Relaxed structures from a DFT study of the reaction Al* + GeCl4(g) → [1 Ge in Al's place, with 1 Cl adsorbed]* + AlCl3(g) at a top Al atom (originally bonded to 3 O) on bare α-Al2O3(0001)

They can include metastable forms and reference structures, such as a clean host or a free molecule. Learned potentials proposed many of the starting structures, and made any amorphous part.

A slab (Al55ClGeO84), relaxed in r2SCAN+rVV10 with the first 35 atoms held:
141
Lattice="12.5758 0 0 -6.2879 10.891 0 0 0 27.5" pbc="T T F"
Al 0.001 0 6
Al 8.085 1.556 6
Al 3.594 3.112 6
Al -0.897 4.668 6
Al 7.187 6.224 6
Al 2.696 7.78 6
Al -1.796 9.335 6
O 11.002 0.59 6.137
O 1.299 1.069 6.137
O 3.871 1.453 6.137
O 6.511 2.146 6.137
O 9.383 2.625 6.137
O -0.621 3.009 6.137
O 2.019 3.702 6.137
O 4.892 4.181 6.137
O 7.464 4.565 6.137
O -2.472 5.258 6.137
O 0.401 5.737 6.137
O 2.972 6.121 6.137
O 5.612 6.814 6.137
O -4.091 7.293 6.137
O -1.519 7.677 6.137
O 1.121 8.369 6.137
O 3.994 8.848 6.137
O 6.565 9.233 6.137
O -3.37 9.925 6.137
O -0.498 10.404 6.137
O 2.074 10.789 6.137
Al 5.391 1.038 7.002
Al 0.899 2.594 7.002
Al 8.984 4.149 7.002
Al 4.492 5.705 7.002
Al 0.001 7.261 7.002
Al -4.491 8.817 7.002
Al 3.594 10.373 7.002
Al 2.696 0.519 7.284
Al 10.78 2.076 7.283
Al 6.29 3.63 7.283
Al 1.797 5.187 7.283
Al -2.694 6.742 7.283
Al 5.39 8.298 7.283
Al 0.9 9.854 7.283
O 4.278 0.063 8.282
O 6.792 0.563 8.283
O 9.596 0.929 8.276
O -0.214 1.618 8.284
O 2.3 2.117 8.283
O 5.102 2.49 8.284
O 7.869 3.174 8.278
O 10.385 3.672 8.278
O 0.61 4.045 8.283
O 3.376 4.73 8.281
O 5.888 5.229 8.275
O 8.697 5.602 8.279
O -1.109 6.29 8.276
O 1.403 6.785 8.281
O 4.203 7.157 8.281
O 6.973 7.84 8.283
O -3.089 8.34 8.284
O -0.286 8.716 8.282
O 2.481 9.396 8.281
O 4.997 9.894 8.282
O -4.778 10.268 8.282
Al 8.093 1.558 9.166
Al 3.591 3.113 9.176
Al -0.902 4.673 9.166
Al 7.185 6.217 9.166
Al 2.696 7.779 9.178
Al -1.794 9.338 9.176
Al -6.286 10.889 9.176
Al 5.394 1.041 9.586
Al 0.895 2.594 9.586
Al 8.984 4.15 9.607
Al 4.488 5.708 9.582
Al 0.005 7.263 9.582
Al -4.489 8.813 9.585
Al 3.594 10.368 9.582
O 8.374 0.102 10.475
O 11.175 0.474 10.475
O 1.113 0.976 10.481
O 3.883 1.661 10.481
O 6.691 2.042 10.482
O 9.201 2.514 10.456
O -0.621 3.218 10.483
O 2.189 3.588 10.481
O 4.705 4.089 10.475
O 7.459 4.779 10.456
O -2.284 5.155 10.456
O 0.218 5.644 10.475
O 2.981 6.328 10.479
O 5.784 6.701 10.475
O 8.305 7.188 10.483
O -1.504 7.885 10.475
O 1.296 8.259 10.479
O 3.811 8.752 10.479
O 6.579 9.437 10.481
O -3.197 9.811 10.481
O -0.681 10.314 10.481
Al 2.696 0.519 11.478
Al 10.765 2.072 11.451
Al 6.294 3.645 11.45
Al 1.794 5.187 11.477
Al -2.684 6.731 11.451
Al 5.392 8.295 11.476
Al 0.901 9.857 11.477
Al 8.1 1.563 11.738
Al -0.911 4.677 11.739
Al 7.186 6.208 11.739
Al -0.002 0.005 11.759
Al 3.599 3.112 11.759
Al 2.696 7.78 11.76
Al -1.798 9.331 11.759
O 6.975 0.464 12.618
O 9.608 1.147 12.619
O -0.41 1.54 12.613
O 2.474 2.006 12.626
O 5.133 2.699 12.613
O 7.723 3.11 12.607
O -2.062 3.578 12.607
O 0.604 4.252 12.618
O 3.195 4.636 12.624
O 6.072 5.11 12.619
O 8.714 5.76 12.607
O -1.304 6.191 12.619
O 1.571 6.672 12.624
O 4.217 7.36 12.624
O 6.796 7.731 12.618
O -2.923 8.21 12.613
O -0.276 8.92 12.624
O 2.299 9.307 12.624
O 5.169 9.784 12.624
O -4.769 10.475 12.626
O -2.193 10.858 12.626
Al 5.394 1.037 12.766
Al 0.898 2.597 12.766
Al 4.496 5.702 12.777
Al -0.004 7.259 12.775
Al -4.493 8.814 12.766
Al 3.595 10.378 12.775
Ge 8.984 4.149 13.215
Cl 8.984 4.149 15.335
